* GeSi4C5 (No. 160), under 0.5 GPa pressure: DFT (LDA) electronic DOS in a window of about ±0.2 eV centered on the Fermi energy 0.179 states/eV per atom
* RhSe2 (P63/mmc): PBE+D3(BJ) electronic DOS in a window of about ±0.2 eV centered on the Fermi energy 0.748 states/eV per atom, energy difference ΔE vs. the pyrite-type (Pa-3) polymorph 296.1 meV/atom
* Ga3In2Y3 (No. 187): DFT-PBEsol electronic DOS in a window of about ±0.2 eV centered on the Fermi energy 0.873 states/eV per atom
* Mo5W3 (No. 10): PW91 (remark: doubtful) electronic DOS in a window of about ±0.2 eV centered on the Fermi energy 0.532 states/eV per atom
* PtCo6Mn (No. 123): DFT-PBE (remark: doubtful) electronic DOS in a window of about ±0.2 eV centered on the Fermi energy 1.064 states/eV per atom, spin polarization near the Fermi level -61.41 %, maximum local spin moment 2.535 μB
* Hf2CSi (No. 166), (0001) biaxial strain, ε = +2%: DFT-PBEsol (remark: doubtful: the k-mesh, or the interpolation on it, may be too coarse) electronic DOS in a window of about ±0.2 eV centered on the Fermi energy 0.381 states/eV per atom, Fermi-surface average of vF 5.615 10⁵ m/s
* BaSr3Pb4 (Cm), -0.5% biaxial strain in the (001) plane: DFT-PBE electronic DOS in a window of about ±0.2 eV centered on the Fermi energy 0.458 states/eV per atom, strain energy per atom 0.437 meV/atom, half-trace of the in-plane stress tensor (compression negative) -0.318 GPa
* simple cubic Bi: DFT-PBE electronic DOS in a window of about ±0.2 eV centered on the Fermi energy 0.592 states/eV per atom
* Ga2PdLi (No. 225), under 15 GPa pressure: DFT-PBEsol electronic DOS in a window of about ±0.2 eV centered on the Fermi energy 0.216 states/eV per atom, Fermi-surface average of vF 10.70 10⁵ m/s
* NaCl-type YS: TPSS electronic DOS in a window of about ±0.2 eV centered on the Fermi energy 0.450 states/eV per atom, Fermi-surface average of vF 8.790 10⁵ m/s
* TiHfC (No. 160): DFT-PBEsol electronic DOS in a window of about ±0.2 eV centered on the Fermi energy 0.607 states/eV per atom, Fermi-surface average of vF 3.148 10⁵ m/s
* antiperovskite PtCr3N, (111)-plane biaxial strain: +3.6%, cell clamped out of plane: DFT-PBE electronic DOS in a window of about ±0.2 eV centered on the Fermi energy 1.276 states/eV per atom, spin polarization near the Fermi level 0.95 %, maximum local spin moment 0.793 μB, strain energy per atom 48.09 meV/atom, half-trace of the in-plane stress tensor (compression negative) 17.20 GPa